{"formula": "a 5-atom Mo cluster on Si(111), with one CH3 on each top Si atom", "xc": "r²SCAN+rVV10", "remark": "this method missed its lab check; reactions weren't searched for, so a lower one may exist", "energy of a form that breaks surface bonds, relative to the lowest intact form [eV]": -1.47}
{"formula": "Ti_4 cluster on TiN(111) with O at 100% of the next-layer N sites", "xc": "r²SCAN+rVV10", "remark": "an idealized termination; this method missed its lab check; reactions weren't searched for, so a lower one may exist", "energy of a form that breaks surface bonds, relative to the lowest intact form [eV]": -0.32}